Computed values

| Crystal | Case | Functional | net atomic charge from Bader analysis for one Hf atom 3.6 Å from the center of the defect [e] | net atomic charge from Bader analysis for one Hf atom 4.0 Å from the center of the defect [e] | net atomic charge from Bader analysis for one O atom 4.1 Å from the center of the defect [e] | net atomic charge from Bader analysis for one O atom 4.2 Å from the center of the defect [e] | net atomic charge from Bader analysis for one O atom 4.3 Å from the center of the defect [e] |
|---|---|---|---|---|---|---|---|
| baddeleyite-type hafnium oxide | sulfur-on-oxygen substitution next to a copper interstitial defect, q = +1, 3-fold coordinated O site, host O–Hf bond lengths 2.04–2.14 Å | r²SCAN | 2.61 | 2.66 | -1.34 | -1.34 | -1.33 |